Relaxed structures from a DFT study of these cases:
- (tert-butylimido)tris(dimethylamido)tantalum adsorbed on a full inhibitor layer of butanethiol (bound by BuSH → C4H9S* + ½ H2; 5.7 per nm²) on bare Ru(0001)
- the reaction Ta(NtBu)(NMe2)3 → C10H26N4Ta* + H* (by C-H scission; Ta(NtBu)(NMe2)3 = (tert-butylimido)tris(dimethylamido)tantalum) at a full inhibitor layer of butanethiol (bound by BuSH → C4H9S* + ½ H2; 5.7 per nm²) on bare Ru(0001)
- the reaction Ta(NtBu)(NMe2)3 → Ta(NtBu)(NMe2)2* + NMe2* (Ta(NtBu)(NMe2)3 = (tert-butylimido)tris(dimethylamido)tantalum) at a full inhibitor layer of butanethiol (bound by BuSH → C4H9S* + ½ H2; 5.7 per nm²) on bare Ru(0001)
- the reaction [C4H9S]* + Ta(NtBu)(NMe2)3 → NMe2* + [C4H9S]Ta(NtBu)(NMe2)2 (Ta(NtBu)(NMe2)3 = (tert-butylimido)tris(dimethylamido)tantalum) at a full inhibitor layer of butanethiol (bound by BuSH → C4H9S* + ½ H2; 5.7 per nm²) on bare Ru(0001)
- (tert-butylimido)tris(dimethylamido)tantalum adsorbed on a full inhibitor layer of butanethiol (bound by BuSH → C4H9S* + ½ H2; 5.7 per nm²), less one molecule per cell, on bare Ru(0001)
- the reaction Ta(NtBu)(NMe2)3 → C10H26N4Ta* + H* (by C-H scission; Ta(NtBu)(NMe2)3 = (tert-butylimido)tris(dimethylamido)tantalum) at a full inhibitor layer of butanethiol (bound by BuSH → C4H9S* + ½ H2; 5.7 per nm²), less one molecule per cell, on bare Ru(0001)
- the reaction [C4H9S]* + Ta(NtBu)(NMe2)3 → NMe2* + [C4H9S]Ta(NtBu)(NMe2)2 (Ta(NtBu)(NMe2)3 = (tert-butylimido)tris(dimethylamido)tantalum) at a full inhibitor layer of butanethiol (bound by BuSH → C4H9S* + ½ H2; 5.7 per nm²), less one molecule per cell, on bare Ru(0001)
- the reaction Ta(NtBu)(NMe2)3 → Ta(NtBu)(NMe2)2* + NMe2* (Ta(NtBu)(NMe2)3 = (tert-butylimido)tris(dimethylamido)tantalum) at a full inhibitor layer of butanethiol (bound by BuSH → C4H9S* + ½ H2; 5.7 per nm²), less one molecule per cell, on bare Ru(0001)

They can include metastable forms and reference structures, such as a clean host or a free molecule. Learned potentials proposed many of the starting structures, and made any amorphous part.

A slab (C42H99N4Ru100S8Ta), relaxed in r2SCAN+rVV10 with the first 50 atoms held:
254
Lattice="13.485 0 0 -6.7425 11.6784 0 0 0 32.5" pbc="T T F"
Ru 0 1.557 6
Ru 2.697 1.557 6
Ru 5.394 1.557 6
Ru 8.091 1.557 6
Ru 10.788 1.557 6
Ru -1.349 3.893 6
Ru 1.348 3.893 6
Ru 4.045 3.893 6
Ru 6.742 3.893 6
Ru 9.439 3.893 6
Ru -2.697 6.229 6
Ru 0 6.229 6
Ru 2.697 6.229 6
Ru 5.394 6.229 6
Ru 8.091 6.229 6
Ru -4.046 8.564 6
Ru -1.349 8.564 6
Ru 1.348 8.564 6
Ru 4.045 8.564 6
Ru 6.742 8.564 6
Ru -5.394 10.9 6
Ru -2.697 10.9 6
Ru 0 10.9 6
Ru 2.697 10.9 6
Ru 5.394 10.9 6
Ru 1.348 0.779 8.126
Ru 4.045 0.779 8.126
Ru 6.742 0.779 8.126
Ru 9.439 0.779 8.126
Ru 12.136 0.779 8.126
Ru 0 3.114 8.126
Ru 2.697 3.114 8.126
Ru 5.394 3.114 8.126
Ru 8.091 3.114 8.126
Ru 10.788 3.114 8.126
Ru -1.349 5.45 8.126
Ru 1.348 5.45 8.126
Ru 4.045 5.45 8.126
Ru 6.742 5.45 8.126
Ru 9.439 5.45 8.126
Ru -2.697 7.786 8.126
Ru 0 7.786 8.126
Ru 2.697 7.786 8.126
Ru 5.394 7.786 8.126
Ru 8.091 7.786 8.126
Ru -4.046 10.121 8.126
Ru -1.349 10.121 8.126
Ru 1.348 10.121 8.126
Ru 4.045 10.121 8.126
Ru 6.742 10.121 8.126
Ru 8.092 1.549 10.216
Ru 5.391 1.554 10.242
Ru 10.794 1.555 10.234
Ru 6.732 3.898 10.246
Ru 9.449 3.887 10.243
Ru -2.695 6.227 10.232
Ru -0.005 6.222 10.236
Ru 5.399 6.239 10.22
Ru 8.084 6.235 10.245
Ru -1.339 8.547 10.24
Ru -4.04 8.568 10.23
Ru 4.055 8.568 10.227
Ru -2.7 10.908 10.241
Ru 0.013 10.905 10.238
Ru 2.697 10.898 10.223
Ru 0.017 1.553 10.292
Ru 2.667 1.559 10.284
Ru -1.351 3.889 10.255
Ru 1.356 3.88 10.269
Ru 4.039 3.887 10.253
Ru 2.69 6.233 10.263
Ru 1.355 8.559 10.258
Ru 6.745 8.569 10.259
Ru -5.392 10.931 10.263
Ru 5.404 10.91 10.258
Ru 4.061 0.763 12.304
Ru 6.765 0.778 12.303
Ru 9.423 0.767 12.267
Ru 12.12 0.751 12.347
Ru 5.4 3.094 12.312
Ru 8.08 3.15 12.279
Ru 10.775 3.105 12.321
Ru -1.343 5.443 12.31
Ru 4.06 5.43 12.29
Ru 9.462 5.431 12.294
Ru 1.344 5.489 12.3
Ru 6.759 5.458 12.311
Ru -2.674 7.761 12.286
Ru 0.021 7.81 12.328
Ru 2.7 7.768 12.322
Ru 5.422 7.772 12.306
Ru 8.078 7.792 12.312
Ru -4.022 10.13 12.286
Ru -1.339 10.118 12.283
Ru 1.331 10.122 12.316
Ru 4.051 10.122 12.298
Ru 6.739 10.152 12.295
Ru -0.025 3.165 12.366
Ru 2.721 3.172 12.388
Ru 1.366 0.679 12.548
H 1.338 2.299 13.317
S -3.973 8.577 13.967
S 4.141 8.601 14.01
S 5.414 1.338 14.089
S 10.612 1.498 14.065
S 8.006 4.632 14.079
S 0.129 9.273 14.142
S -0.307 4.653 14.203
S 3.723 4.331 14.29
C -5.196 11.58 14.734
H -5.779 10.646 14.776
H -4.146 11.281 14.766
H -0.527 1.574 15.119
H 1.651 2.647 15.21
H 3.012 6.406 15.246
H 6.763 8.265 15.194
H 8.655 0.872 15.29
H 1.781 5.166 15.467
C 2.85 5.367 15.543
H 1.937 8.511 15.49
C 9.706 0.891 15.59
H 6.239 4.161 15.593
H -2.298 4.763 15.564
C 5.143 0.505 15.72
H -1.502 3.193 15.666
C 7.325 4.074 15.696
C -1.337 4.265 15.703
H 9.7 6.551 15.748
H -2.112 7.053 15.679
C -3.508 8.663 15.732
C 0.891 8.699 15.738
C 4.773 8.816 15.73
H -1.03 11.256 15.656
H 3.302 11.535 15.704
H 4.081 0.259 15.761
H 7.579 3.017 15.767
H 5.81 6.94 15.825
H -2.707 9.405 15.786
H 4.967 9.886 15.834
H 12.622 0.037 15.906
C 1.191 0.696 16.017
C -0.296 0.968 15.992
H 0.416 7.74 15.966
C 6.03 8.005 15.966
C 1.892 2.047 16.085
H 2.977 1.951 16.136
C -3.074 7.275 16.157
H -4.374 9.042 16.281
H 3.956 8.539 16.4
H 1.119 10.673 16.562
H 9.575 2.733 16.686
H 7.663 5.928 16.719
C 9.942 1.714 16.838
H 5.11 2.368 16.789
C 5.552 1.369 16.892
H -0.585 1.486 16.907
H 6.635 1.513 16.875
H 0.418 4.385 16.934
H 8.96 4.767 16.903
C 7.869 4.865 16.864
C 3.367 5.112 16.949
C 0.722 9.7 16.867
H 11.011 1.796 17.03
H 1.543 2.572 16.975
C -0.633 4.682 16.982
H 4.457 5.232 16.974
H -0.639 5.774 17.064
H -0.344 9.844 17.055
H 3.159 4.081 17.246
N 1.457 0.018 17.307
H 7.591 7.834 17.437
C 6.593 8.277 17.357
H 6.735 9.357 17.468
H 3.015 7.103 17.599
C -2.986 7.128 17.666
H 1.634 6.062 17.778
H -0.947 7.813 17.799
H 8.2 1.009 17.891
H -2.8 6.08 17.913
C 2.72 6.1 17.912
H 5.35 11.264 17.942
H 2.485 9.328 18.049
H 9.629 0.048 18.138
C 9.279 1.081 18.055
H -3.957 7.373 18.104
H 4.029 0.682 18.22
C 5.123 0.765 18.225
H 7.422 3.3 18.248
H -2.343 4.056 18.156
C -1.251 4.055 18.234
C 7.273 4.379 18.178
H 6.186 4.519 18.157
H -2.151 9.064 18.155
C 1.397 9.235 18.16
H -0.958 3 18.276
C -1.91 8.005 18.275
H 1.201 8.17 18.3
H -1.238 11.421 18.309
H 5.64 6.643 18.379
H 4.696 8.121 18.407
C 5.711 7.727 18.463
H 2.672 2.528 18.602
H 4.551 10.124 19.049
C 5.196 11.011 18.988
Ta -5.191 11.228 19.061
H 5.286 2.633 19.31
H -1.787 7.819 19.343
H 1.055 11.053 19.318
C 5.581 1.588 19.422
C 9.546 1.825 19.358
H 9.076 2.807 19.358
H 8.948 4.952 19.436
C 7.861 5.067 19.401
C 3.047 5.905 19.386
H 7.653 6.136 19.386
C 0.934 9.973 19.409
H 11.401 0.151 19.473
H 6.668 1.564 19.529
H 10.615 1.984 19.513
C -0.831 4.752 19.522
H 6.09 7.966 19.458
C 2.36 2.511 19.642
H 0.254 4.867 19.571
H -1.263 5.752 19.586
H 4.118 5.773 19.552
H -0.123 9.777 19.599
N 6.457 10.778 19.654
H 1.472 3.147 19.752
H 2.543 5.03 19.791
H 8.035 8.244 19.855
H 2.726 6.77 19.974
N 2.094 1.161 20.074
N -4.079 9.817 20.061
H 9.161 1.272 20.218
H 3.16 2.951 20.25
H -3.806 7.715 20.236
H 7.449 4.658 20.327
H 1.496 9.646 20.287
H 5.15 1.223 20.356
H -1.151 4.191 20.404
C -4.554 8.498 20.419
H -2.501 11.118 20.547
H -2.078 9.404 20.64
C -2.88 10.133 20.812
C 6.217 10.423 21.046
H 5.57 9.537 21.106
C 1.961 1.114 21.523
H -4.805 8.445 21.492
H 7.146 10.188 21.564
H 5.711 11.235 21.587
H 1.786 0.097 21.875
H 1.133 1.746 21.872
H -3.083 10.126 21.896
H 2.882 1.475 22.001
